DFT results

DFT-r2SCAN predicts that Pd4CuAs2 (P4/mmm) has a colour CIELAB (L*) of 76, a colour CIELAB (a*) of 4, a colour CIELAB (b*) of 4 and a colour CIELAB (C*) of 6. DFT-r2SCAN predicts that Ag₆Zn₃Al₂ (R3̄m, No. 166) has a colour CIELAB (L*) of 89, a colour CIELAB (a*) of 0.00, a colour CIELAB (b*) of 1 and a colour CIELAB (C*) of 1.